Calculated properties

r²SCAN predicts that a Zn atom (bonded to 4 O at 1.93 to 2.00 Å) in a-InGaZnO₄ (cooling rate 270 K/ps) (quenched sample no. 7, free of defects) (remark: such values missed their lab check; a learned potential made the glass) has a ⁶⁷Zn quadrupole coupling constant (C_Q) of 12.1 MHz and a quadrupolar asymmetry of 0.76.